Computed values

## 0.25 ML O(fcc)/Ir(111)-(2×2), surface Ir atom (bonded to 9 Ir, and to I and Hf of the adsorbate; 1.2 Å below the adsorbate-free surface's top heavy atom) beside intact adsorbed HfI4, surface coverage 0.98 nm⁻²
PBEsol ΔSCF on r²SCAN+rVV10 geometries results
remark: its lab check passed, but had no case like this; partly dissociated, with a bond stretched by over 18%; at best metastable, as a reacted form is lower; a bond of the surface opens
core-level Ir 4f7/2 binding energy (from the Fermi level, calibrated to one measured line): 60.52 eV
core-level Ir 4f7/2 binding-energy shift (relative to the substrate's own line): -0.29 eV